First-principles data

formula  symmetry  system  functional  result
cubic Mn₃Co₂₀B₆  Fm-3m, cubic  -  phonons alone in PBEsol, with the spins held in order, at 300 K  intrinsic (phonon-limited) resistivity ρ at 300 K 138.62 uOhm cm
orthorhombic Mn₆Co₅Ga  Cmmm, orthorhombic  -  phonons alone in PBEsol, with the spins held in order, at 300 K  intrinsic (phonon-limited) resistivity ρ at 300 K 26.38 uOhm cm
cubic V₇Pd  Im-3m, cubic  spin-orbit: if heavy  phonons alone in r2SCAN, at 300 K  intrinsic (phonon-limited) resistivity ρ at 300 K 30.83 uOhm cm; r2SCAN electron mean free path at 300 K, including any spin-orbit correction 4.1 nm
tetragonal FeCo₂  I4/mmm, tetragonal  -  phonons alone in PBEsol, with the spins held in order, at 300 K  intrinsic (phonon-limited) resistivity ρ at 300 K 2.54 uOhm cm; electron mean free path due to electron-phonon scattering at 300 K 55.2 nm
cubic Ti₄CN₃  Pm-3m, cubic  spin-orbit: if heavy  phonons alone in r2SCAN, at 300 K  intrinsic (phonon-limited) resistivity ρ at 300 K 17.27 uOhm cm; r2SCAN electron mean free path at 300 K, including any spin-orbit correction 4.8 nm
cubic Rh₄Zn₃Sn  Im-3m, cubic  spin-orbit: if heavy  the Boltzmann equation for a metal (on r2SCAN's electron-phonon coupling, with PBEsol's spin-orbit correction)  intrinsic (phonon-limited) resistivity ρ at 300 K 4.97 uOhm cm; r2SCAN electron-phonon resistivity at 300 K in the lowest-resistivity direction, including any SOC correction 4.97 uOhm cm; ratio of worst-direction to best-direction resistivity in r2SCAN, after any SOC correction 1.00; r2SCAN electron mean free path at 300 K, including any spin-orbit correction 27.3 nm; τ_Drude (300 K, r2SCAN, SOC-corrected where applicable) 34.0 fs; 300 K resistivity of 8-nm-wide square nanowires from r2SCAN, corrected for spin-orbit interaction where applicable 22.7 uOhm cm
Ti2ReHg  Fm-3m  spin-orbit: if heavy  the Boltzmann equation for a metal (on r2SCAN's electron-phonon coupling, with PBEsol's spin-orbit correction)  intrinsic (phonon-limited) resistivity ρ at 300 K 30.79 uOhm cm; r2SCAN electron-phonon resistivity at 300 K in the lowest-resistivity direction, including any SOC correction 30.79 uOhm cm; ratio of worst-direction to best-direction resistivity in r2SCAN, after any SOC correction 1.00; r2SCAN electron mean free path at 300 K, including any spin-orbit correction 5.2 nm; τ_Drude (300 K, r2SCAN, SOC-corrected where applicable) 15.1 fs; 300 K resistivity of 8-nm-wide square nanowires from r2SCAN, corrected for spin-orbit interaction where applicable 49.4 uOhm cm
rhombohedral Hf₂Nb₂C₃  R-3m, rhombohedral  spin-orbit: if heavy  the Boltzmann equation for a metal (on r2SCAN's electron-phonon coupling, with PBEsol's spin-orbit correction)  intrinsic (phonon-limited) resistivity ρ at 300 K 21.68 uOhm cm; r2SCAN electron-phonon resistivity at 300 K in the lowest-resistivity direction, including any SOC correction 20.50 uOhm cm; ratio of worst-direction to best-direction resistivity in r2SCAN, after any SOC correction 1.19; r2SCAN electron mean free path at 300 K, including any spin-orbit correction 9.7 nm; τ_Drude (300 K, r2SCAN, SOC-corrected where applicable) 15.7 fs; 300 K resistivity of 8-nm-wide square nanowires from r2SCAN, corrected for spin-orbit interaction where applicable 42.6 uOhm cm
orthorhombic Ti₄ON  Fdd2, orthorhombic  spin-orbit: if heavy  phonons alone in r2SCAN, at 300 K  intrinsic (phonon-limited) resistivity ρ at 300 K 45.79 uOhm cm; r2SCAN electron mean free path at 300 K, including any spin-orbit correction 4.0 nm
trigonal VFe₄Co  P3m1, trigonal  -  phonons alone in PBEsol, with the spins held in order, at 300 K  intrinsic (phonon-limited) resistivity ρ at 300 K 28.71 uOhm cm; electron mean free path due to electron-phonon scattering at 300 K 3.8 nm
SrHgAl  Pnma  spin-orbit: if heavy  the Boltzmann equation for a metal (on r2SCAN's electron-phonon coupling, with PBEsol's spin-orbit correction)  intrinsic (phonon-limited) resistivity ρ at 300 K 67.13 uOhm cm; r2SCAN electron-phonon resistivity at 300 K in the lowest-resistivity direction, including any SOC correction 43.20 uOhm cm; ratio of worst-direction to best-direction resistivity in r2SCAN, after any SOC correction 2.93; electron mean free path at 300 K 4.0 nm; τ_Drude (300 K, r2SCAN, SOC-corrected where applicable) 7.6 fs; 300 K resistivity of 8-nm-wide square nanowires from r2SCAN, corrected for spin-orbit interaction where applicable 56.1 uOhm cm
Ti4NbN4  C2/m  spin-orbit: if heavy  phonons alone in r2SCAN, at 300 K  intrinsic (phonon-limited) resistivity ρ at 300 K 51.88 uOhm cm; r2SCAN electron mean free path at 300 K, including any spin-orbit correction 2.8 nm